(001) As2KNi2 surface in No. 139, another cut, no spin
functional: PBE
surface energy σ: 0.48 J m⁻²

(100) CoLiO2 surface in No. 227, no spin
functional: r²SCAN
surface energy σ: 1.40 J m⁻²

(0001) Ag2I6Zr surface in No. 148
functional: r2SCAN+rVV10
surface energy σ: 0.12 J m⁻²

(110) AlF6Tl3 surface in No. 12
functional: r2SCAN+rVV10
surface energy σ: 0.37 J m⁻²

(0001) Cu4NaSb2 surface in No. 166
functional: r²SCAN
surface energy σ: 0.35 J m⁻²

(201) Pd6Sr2Tl surface in No. 12
functional: r²SCAN
surface energy σ: 1.00 J m⁻²

(01-13) GeIMgY surface in No. 156
functional: r²SCAN
surface energy σ: 0.39 J m⁻²

(01-11) Be2CaP2 surface in No. 164
functional: r2SCAN+rVV10
surface energy σ: 0.68 J m⁻²

ZrVGe in I4/mmm, (001) surface
functional: r²SCAN
surface energy σ: 1.84 J m⁻²

(001) Cl8IrPt surface in No. 21
functional: r2SCAN+rVV10
surface energy σ: 0.15 J m⁻²

(001) In2La surface in No. 74
functional: r2SCAN+rVV10
surface energy σ: 1.00 J m⁻²

(001) Cs2CuHS2 surface in No. 11
functional: r2SCAN+rVV10
surface energy σ: 0.14 J m⁻²

(20-1) K2O4Zn3 surface in No. 15
functional: r2SCAN+rVV10
surface energy σ: 0.82 J m⁻²

LiBaCoGe in P21/m, (001) surface, no spin
functional: PBE
surface energy σ: 0.33 J m⁻²

Th7Rh3 in P63mc, (0001) surface
functional: r²SCAN
surface energy σ: 1.23 J m⁻²

(112) N3WY surface in No. 9
functional: r²SCAN
surface energy σ: 1.61 J m⁻²